Crystal  System  Functional  Remark  Result
In-Ga-O in the amorphous phase (In:Ga at. ratio 1:1)  O atom (of those within 4 Å) whose 1s level changes most at an O vacancy (charge +2)  r²SCAN ΔSCF  not checked against measurements; a learned potential made the glass; without the cell's charged background, about 0.2 eV higher per unit of positive charge; some sites aren't minima in HSE06; some sites include a lasting rearrangement of the glass  site-averaged oxygen 1s core-electron binding energy shift (ΔCEBE) for the 9 sites bonded to 3 indium and 1 gallium atoms, relative to the oxygen mean in the defect-free film 0.39 eV; average O 1s binding energy shift of the 3 O atoms coordinated by 4 In, with respect to the O average in the defect-free film 0.18 eV; site-averaged oxygen 1s core-electron binding energy shift (ΔCEBE) for the 9 sites bonded to 1 indium and 2 gallium atoms, relative to the oxygen mean in the defect-free film 0.32 eV
the reaction Ru(dmpd)2* → Ru(CH3C(CH)CHC(CH2)CH3)(dmpd)* + H* on Ru(10-15) precovered with 1.2 dmpd per nm²  1.69 nm² cell, dmpd: 2,4-dimethylpentadienyl  optB88-vdW//rev-vdW-DF2  the same calculation in rev-vdW-DF2 missed its lab check on clean surfaces' barriers; an adsorbed state may be short-lived  forward barrier Ea,fwd, referenced to the adsorbed reactant 0.32 eV
α-quartz O2Si  zirconium-copper pair (Zr_{Si}–Cu_{i}), charge +2, spin 1/2, about C1 symmetry, nucleus: O with 1 Si at 1.66 Å, 1 Cu at 1.88 Å and 1 Zr at 2.06 Å, 1.88 Å from the atom with the most spin  r²SCAN on HSE06 geometries  -  ¹⁷O quadrupolar coupling constant CQ 4.36 MHz; net unpaired spin inside the atomic Voronoi polyhedron 0.087 electrons
a Si dangling bond (backed by three Si) near the interface of SiO2 on Si(001) (model 3)  0.8 Å into the Si from interface 2, total charge 0, reaction: Si• + NH3 → Si-NH2 + H  r²SCAN+rVV10 + transition-state theory with a kT/h prefactor  one path at one site in one model; the bonds that change differ from those named; the released atom ends up bonded, not free; the products have a lower arrangement; not checked against measurements  log10 of the reverse-reaction rate per second with zero-point vibrational energy correction, 125 °C 4.6; log10 of the reverse-reaction rate per second with zero-point vibrational energy correction, 400 °C 8.2
bare AlN (10-10) substrate  intact adsorbed AsH3, surface coverage 1.08 nm⁻²  r²SCAN on r²SCAN+rVV10 geometries  at best metastable, as a reacted form is lower  change in vacuum level on adsorption (after minus before) -0.65 eV
monoclinic HfO2  titanium-vacancy pair (TiHf–VO), O site with 3 Hf ligands, mean bond length 2.08 Å, net spin moment 0 μB when the charge is +2 and 1 μB when it is +1  DD-r²SCAN  such barriers missed their lab check, and real ones can be far lower  Marcus barrier for electron capture in charge state +2 1.01 eV
rearranged form of amorphous InGaZnO4 with OH, then modified (OH replaced by Br: 5.2 per nm²)  recoil ejection of GaBr from the surface, kick along the outward normal to the group GaBr as a whole with ligands that it shared with its neighbours, which has 4 Ga-O and 1 Br-In bonds to the surface and whose Ga lies 2.33 Å below the highest atom, 1.16 nm² cell at 0 K  PBEsol on r²SCAN geometries  not checked against measurements; a learned potential made the glass  unrelaxed binding energy of GaBr (cost of removal as a neutral unit, all atoms fixed) 9.22 eV
layered hexagonal (held flat) AlN with Mg on 25% of the cation sites and Hf on 25% of the cation sites, with the dopants confined to every second basal plane  stress-free, Al24Mg12Hf12N48 cell  HSE06 on r²SCAN+rVV10 geometries  this method missed its lab check  theoretical bandgap energy (counting any defect levels) 2.97 eV
GaN(10-10) with one OH on each top Ga and one H on each top N, after adsorption of 8.1 HCl per nm²  reaction HCl(g) → HCl(surface, split or whole), surface unit cell of 0.99 nm²  RPBE//r²SCAN+rVV10  not checked against measurements; a rebuilt layer, which a real surface needn't reach  average reaction energy from zero to this coverage -0.63 eV; incremental reaction energy, averaged from 6.1 per nm² up to this coverage -0.66 eV
a-InGaZnO (In:Ga:Zn = 5:1:3)  O atom (bonded to 1 In, 1 Ga and 1 Zn at 1.83 to 2.13 Å), quenched sample no. 5, free of defects  r²SCAN with semicore states  such values missed their lab check; a learned potential made the glass  C_Q(¹⁷O) 4.35 MHz
single Mn atom adsorbed at the B step edge (triangular microfacet) of Os(0001)  -  RPBE  the same calculation in r2SCAN+rVV10 missed its lab check on barriers  terrace hopping barrier, upper terrace 0.208 eV; ledge diffusion barrier, hopping at the foot of the step 0.291 eV; barrier for adatom descent by rolling over the step edge, from the upper-edge site 0.488 eV; ΔEES for the hopping mechanism, ETS(descent) − ETS(terrace) 0.368 eV
reaction Ni(acac)* + H* → Ni* + Hacac* on Al-terminated NiAl(100)  Hacac: acetylacetone (enol), acac: acetylacetonate  rev-vdW-DF2  this method puts whole depositions too far uphill  energy change of the surface reaction, each species adsorbed on its own 0.40 eV